Computed values

formula & space group & system & functional & result \\
\hline
Ir₄Co₄RhTi₃ & P2/m & - & PET-OMat-S (machine-learned potential) & shear modulus (Hill average) 126.5 GPa; Young's modulus (Hill average) 320.3 GPa; highest zone-centre vibration of the computed cell 276.3 cm⁻¹; energy of mixing from Ti3RhCo8 and Ti3RhIr8 in the P2/m structure -10.60 meV/atom; Poisson's ratio (Hill average) 0.266; longitudinal speed of sound in a polycrystal 5.500 km/s \\
reidite (ZrSiO4) & I41/a & Cu substituting for Zr, 1 in 8 & r²SCAN & net spin moment of the cell 3 μB; largest spin moment on one atom 0.994 μB \\
C16 CuAl₂ & - & - & GGA-PBEsol & density of states within about 0.4 eV of the Fermi level 0.342 states/eV per atom \\
CdMgSTe & Pmc2₁ & - & r²SCAN & bulk modulus 48 GPa \\
Ga₂ZnBa₈ & P1̄ & - & GGA-PBEsol & density of states within about 0.4 eV of the Fermi level 1.019 states/eV per atom \\
Pd₇V & I4/mmm & - & MEAM (force field) & shear modulus (Hill average) 57.09 GPa; Young's modulus (Hill average) 156.9 GPa; elastic constant C11 251.8 GPa; elastic constant C12 184.4 GPa; elastic constant C13 186.4 GPa; elastic constant C33 258.3 GPa \\
Ag₈Pd & I4/mmm & (110) surface, film 12.1 angstroms in thickness & r²SCAN & surface energy 1.01 J/m² \\
GeSbTe & Pnna & 2D slab, layer count 1 & rVV10 & mean electron effective mass 0.52 electron masses \\